| Compound | Space group | Method | Result |
|---|---|---|---|
| Ac$_2$OS$_2$ | P2$_1$/c | r2SCAN meta-GGA | nearest neighbours (Ac–O) 2.46 Å; nearest neighbours (Ac–S) 3.02 Å |
| ScNiAs | F-43m | r2SCAN meta-GGA | nearest neighbours (Ni–As) 2.51 Å; nearest neighbours (Sc–Ni) 2.51 Å |
| RhGa$_3$ | P4$_2$/mnm | r2SCAN meta-GGA | nearest neighbours (Rh–Ga) 2.44 Å |
| Y2Fe9Al8 | R-3m | r2SCAN meta-GGA | nearest neighbours (Fe–Al) 2.51 Å; nearest neighbours (Fe–Fe) 2.52 Å; nearest neighbours (Y–Al) 3.02 Å |
| pentacopper silicide | Amm2 | r2SCAN meta-GGA | nearest neighbours (Cu–Si) 2.49 Å; nearest neighbours (Cu–Cu) 2.50 Å |
| KCuUSe$_4$ | P2$_1$/m | r2SCAN+rVV10 | nearest neighbours (Cu–Se) 2.34 Å; nearest neighbours (U–Se) 2.71 Å; nearest neighbours (K–Se) 3.20 Å |
| NbIr$_6$Al$_5$ | Immm | r2SCAN meta-GGA | nearest neighbours (Ir–Al) 2.60 Å; nearest neighbours (Nb–Ir) 2.67 Å |
| C32H36Al2Cl2CrN2S2 | P-1 | r2SCAN+rVV10 | nearest neighbours (H–C) 1.08 Å; nearest neighbours (C–C) 1.39 Å; nearest neighbours (N–C) 1.45 Å; nearest neighbours (C–S) 1.76 Å; nearest neighbours (Al–C) 1.97 Å; nearest neighbours (N–Cr) 2.12 Å |
| PbCdTeO$_6$ | P-31c | r2SCAN meta-GGA | nearest neighbours (Te–O) 1.94 Å; nearest neighbours (Pb–O) 2.17 Å; nearest neighbours (Cd–O) 2.34 Å |
| Na$_3$MgIn$_3$Br$_8$ | R-3m | r2SCAN+rVV10 | nearest neighbours (Mg–Br) 2.71 Å; nearest neighbours (Na–Br) 2.93 Å; nearest neighbours (In–Br) 3.27 Å |
| FrPbBi | Imm2 | r2SCAN+rVV10 | nearest neighbours (Bi–Bi) 3.04 Å; nearest neighbours (Pb–Bi) 3.11 Å; nearest neighbours (Fr–Pb) 4.13 Å; nearest neighbours (Fr–Bi) 4.18 Å |
| KAg2F3 | Cmc21 | r2SCAN meta-GGA | nearest neighbours (Ag–F) 2.27 Å; nearest neighbours (K–F) 2.64 Å |